{"compound": "MnN2Br2", "space_group": "C2/m, No. 12", "method": "r2SCAN+rVV10", "⟨q_Bader⟩(Mn) [e]": 1.32, "⟨q_Bader⟩(N) [e]": -0.01, "⟨q_Bader⟩(Br) [e]": -0.65}
{"compound": "Fe5VTa2B2", "space_group": "P4/mbm, No. 127", "method": "DFT-r2SCAN", "⟨q_Bader⟩(Ta) [e]": 1.31, "⟨q_Bader⟩(V) [e]": 0.94, "⟨q_Bader⟩(Fe) [e]": -0.40, "⟨q_Bader⟩(B) [e]": -0.78}
{"compound": "EuSnTeO6", "space_group": "P312", "method": "DFT-r2SCAN", "⟨q_Bader⟩(Eu) [e]": 1.85, "⟨q_Bader⟩(Sn) [e]": 2.54, "⟨q_Bader⟩(Te) [e]": 3.28, "⟨q_Bader⟩(O) [e]": -1.28}
{"compound": "FrCrVF6", "space_group": "Imma", "method": "r2SCAN+U", "⟨q_Bader⟩(Fr) [e]": 0.96, "⟨q_Bader⟩(Cr) [e]": 2.03, "⟨q_Bader⟩(V) [e]": 1.69, "⟨q_Bader⟩(F) [e]": -0.78}
{"compound": "C14H10O5", "space_group": "P-1, No. 2", "method": "r2SCAN+rVV10", "⟨q_Bader⟩(C) [e]": 0.30, "⟨q_Bader⟩(H) [e]": 0.20, "⟨q_Bader⟩(O) [e]": -1.23}
{"compound": "In5Co2Y4", "space_group": "P2/m, No. 10", "method": "DFT-r2SCAN", "⟨q_Bader⟩(Y) [e]": 1.52, "⟨q_Bader⟩(Co) [e]": -1.18, "⟨q_Bader⟩(In) [e]": -0.75}
{"compound": "Zn5Pd6Sc", "space_group": "Cmmm, No. 65", "method": "DFT-r2SCAN", "⟨q_Bader⟩(Sc) [e]": 1.63, "⟨q_Bader⟩(Pd) [e]": -0.60, "⟨q_Bader⟩(Zn) [e]": 0.39}
{"compound": "ordered Sr0.5Ca0.5RuSi", "space_group": "P4mm, No. 99", "method": "DFT-r2SCAN", "⟨q_Bader⟩(Sr) [e]": 1.30, "⟨q_Bader⟩(Ca) [e]": 1.32, "⟨q_Bader⟩(Ru) [e]": -1.05, "⟨q_Bader⟩(Si) [e]": -0.26}
{"compound": "InGa2Sn4", "space_group": "Cmmm", "method": "DFT-r2SCAN", "⟨q_Bader⟩(In) [e]": 0.20, "⟨q_Bader⟩(Ga) [e]": -0.07, "⟨q_Bader⟩(Sn) [e]": -0.02}
{"compound": "NpInBaO6", "space_group": "P-31c, No. 163", "method": "DFT-r2SCAN", "⟨q_Bader⟩(Ba) [e]": 1.70, "⟨q_Bader⟩(In) [e]": 2.00, "⟨q_Bader⟩(Np) [e]": 2.91, "⟨q_Bader⟩(O) [e]": -1.10}
{"compound": "MgAg3Al2", "space_group": "P4/mmm", "method": "DFT-r2SCAN", "⟨q_Bader⟩(Mg) [e]": 1.58, "⟨q_Bader⟩(Ag) [e]": -1.27, "⟨q_Bader⟩(Al) [e]": 1.12}
{"compound": "Ga3Ru4Zr2", "space_group": "C2/m, No. 12", "method": "DFT-r2SCAN", "⟨q_Bader⟩(Zr) [e]": 1.59, "⟨q_Bader⟩(Ru) [e]": -0.88, "⟨q_Bader⟩(Ga) [e]": 0.12}
{"compound": "Nb4Ta5Ti4", "space_group": "C2/m, No. 12", "method": "DFT-r2SCAN", "⟨q_Bader⟩(Ti) [e]": 0.81, "⟨q_Bader⟩(Ta) [e]": -0.42, "⟨q_Bader⟩(Nb) [e]": -0.28}
{"compound": "SnSe5", "space_group": "C2/m, No. 12", "method": "r2SCAN+rVV10", "⟨q_Bader⟩(Sn) [e]": 1.35, "⟨q_Bader⟩(Se) [e]": -0.27}
{"compound": "Ga2PdSc5", "space_group": "I4/mcm, No. 140", "method": "DFT-r2SCAN", "⟨q_Bader⟩(Sc) [e]": 1.37, "⟨q_Bader⟩(Pd) [e]": -2.85, "⟨q_Bader⟩(Ga) [e]": -1.99}
{"compound": "C14H19NO5", "space_group": "P1, No. 1", "method": "r2SCAN+rVV10", "⟨q_Bader⟩(C) [e]": 0.40, "⟨q_Bader⟩(H) [e]": 0.08, "⟨q_Bader⟩(O) [e]": -1.19, "⟨q_Bader⟩(N) [e]": -1.20}